According to rVV10, Pd2SeS3 (P2_1) has an elastic Debye temperature of 248.0 K.
According to HSE06 hybrid DFT, Rh3PtAl4 (Pmmm) has an elastic Debye temperature of 468.7 K.
According to DFT (PBEsol), La4PTe2Se (P2/m) (cell parameters taken from La4PTe2S) has an elastic Debye temperature of 255.7 K.
According to DFT (PBEsol), FeNiAl2 (P4/mmm) has an elastic Debye temperature of 623.7 K.